Simulation summary

Ba$_3$MgGe$_2$ (barium magnesium germanide) [Ibam] by BEEF-vdW (remark: doubtful: it includes the strain energy of another functional's geometry) => E$_f$ -0.47 eV atom⁻¹
SrLaRh$_2$N$_2$ (strontium lanthanum rhodium nitride) [P$\bar{4}$m2], neutral point defect N$_\text{i}$, 24-atom cell, from the pure elements by r2SCAN => formation energy E$_f$ 1.16 eV
cinnabar-type HgSe by HSE06 => calculated max. energy gap near E$_F$ 2.104 eV, calculated gap between the highest occupied and lowest unoccupied levels 2.104 eV; vs observed: HgSe (F-43m): band gap 0.0 eV (zero-gap material)
Pd6Ge2Sb [P-62m] by PBEsol => density of states within about 0.2 eV of the Fermi energy 0.166 states/eV per atom, G$_{VRH}$ 46.48 GPa, Young's modulus (Voigt–Reuss–Hill average) 127.5 GPa, elastic modulus C$_{11}$ 247.4 GPa, elastic modulus C$_{12}$ 154.1 GPa, elastic modulus C$_{13}$ 146.5 GPa
Pb$_4$SnSe$_2$Te$_3$ [C2/m], point defect As$_\text{Te}$ (site 2 of 2), 1 in 9 by LDA (remark: doubtful: it includes the strain energy of another functional's geometry) => substitution energy E$_{sub}$ 1.12 eV
YHOSe [P21/m], (100) surface, 5.1 Å film by r2SCAN => CBM depth below vacuum 2.65 eV
TaGe (tantalum germanide) [P2$_1$3] by rMS-RPBEl => density of states within about 0.4 eV of the Fermi energy 0.375 states/eV per atom
La$_6$ZrO$_{12}$ (lanthanum zirconium oxide) [R$\bar{3}$], neutral point defect O$_\text{i}$, 38-atom cell by HSE06 => density of states within about 0.4 eV of the Fermi energy 0.746 states/eV per atom
Sr2ZrMnO6 [Fm-3m] by PBEsol+DMFT (remark: not the ground state) => largest persistent d-electron local moment in the paramagnet 2.937 Bohr magnetons, max. instantaneous d moment 3.140 Bohr magnetons
Ga$_7$P$_2$Sb$_5$ [Cm], neutral point defect Sb$_\text{P}$ (site 1 of 2), 42-atom cell, from the pure elements by PBEsol+D3(BJ) (remark: doubtful: it includes the strain energy of another functional's geometry) => formation energy E$_f$ -0.07 eV
intermetallic TiNi$_2$CuAl$_2$ (010) surface [Amm2], 8.5 Å film by r2SCAN => density of states within about 0.2 eV of the Fermi energy 0.601 states/eV per atom
HgZn4S3Te2 [R3m], (11-20) surface, 6.1 Å film by HSE06 => calculated bandgap energy 2.57 eV